Simulation summary

KAgAl$_2$Cl$_8$ in R$\bar{3}$ was studied in r²SCAN+rVV10, where its n(K 3p) per atom summed over filled states equals 6.0, its centroid of the occupied K 3p PDOS (E$_{VBM}$ = 0) equals -12.44 eV, its n(Ag 4d) per atom summed over filled states equals 9.9, its centroid of the occupied Ag 4d PDOS (E$_{VBM}$ = 0) equals -1.25 eV, its n(Al 3p) per atom summed over filled states equals 1.5 and its n(Cl 3p) per atom summed over filled states equals 5.5.
Within r2SCAN, Pd$_7$Al$_3$ in C2/m is found to have a n(Pd 4d) per atom summed over filled states of 9.4, an occupied Pd 4d band center relative to the Fermi level of -3.21 eV, a n(Al 3p) per atom summed over filled states of 2.0 and an occupied Al 3p band center relative to the Fermi level of -4.03 eV.
Cd(NH$_3$)$_2$S in C2/c was studied in r²SCAN+rVV10, where its n(Cd 4d) per atom summed over filled states equals 10, its centroid of the occupied Cd 4d PDOS (E$_{VBM}$ = 0) equals -7.53 eV, its n(N 2p) per atom summed over filled states equals 4.4, its centroid of the occupied N 2p PDOS (E$_{VBM}$ = 0) equals -6.45 eV, its n(H 1s) per atom summed over filled states equals 0.5 and its centroid of the occupied H 1s PDOS (E$_{VBM}$ = 0) equals -7.90 eV.
Within r2SCAN, InCr2Se4 in Fd-3m is found to have a n(In 5s) per atom summed over filled states of 1.1, an occupied In 5s band center relative to the Fermi level of -6.84 eV, a n(In 5p) per atom summed over filled states of 1.5, a n(Cr 3d) per atom summed over filled states of 4.7, an occupied Cr 3d band center relative to the Fermi level of -2.90 eV and a n(Se 4p) per atom summed over filled states of 4.6.
Within r2SCAN, La2CoSi3 in Fmmm is found to have a n(La 5d) per atom summed over filled states of 2.2, an occupied La 5d band center relative to the Fermi level of -2.37 eV, a n(La 4f) per atom summed over filled states of 0.2, an occupied La 4f band center relative to the Fermi level of -1.66 eV, a n(Co 3d) per atom summed over filled states of 7.9 and an occupied Co 3d band center relative to the Fermi level of -1.85 eV.
Within r2SCAN, SrC$_2$O$_4$·H$_2$O in P$\bar{1}$ is found to have a n(H 1s) per atom summed over filled states of 0.4, a centroid of the occupied H 1s PDOS (E$_{VBM}$ = 0) of -6.81 eV, a n(C 2p) per atom summed over filled states of 1.8, a centroid of the occupied C 2p PDOS (E$_{VBM}$ = 0) of -6.00 eV, a n(O 2p) per atom summed over filled states of 4.8 and a centroid of the occupied O 2p PDOS (E$_{VBM}$ = 0) of -3.05 eV.
TiAl3C3 in P63/mmc was studied in r2SCAN, where its n(Ti 3d) per atom summed over filled states equals 2.7, its occupied Ti 3d band center relative to the Fermi level equals -3.35 eV, its n(Al 3p) per atom summed over filled states equals 1.6, its n(C 2p) per atom summed over filled states equals 3.8 and its occupied C 2p band center relative to the Fermi level equals -4.33 eV.
Within r²SCAN+rVV10, KScGe$_2$Cl$_8$ in P$\bar{1}$ is found to have a n(Cl 3p) per atom summed over filled states of 5.4 and a centroid of the occupied Cl 3p PDOS (E$_{VBM}$ = 0) of -1.98 eV.